rev-vdW-DF2 gives InGa₂S₄ (space group Pm) an average distance d_avg from In to the 3 nearest atoms of 2.598 Å and an average distance d_avg from Ga to the 3 nearest atoms of 2.390 Å.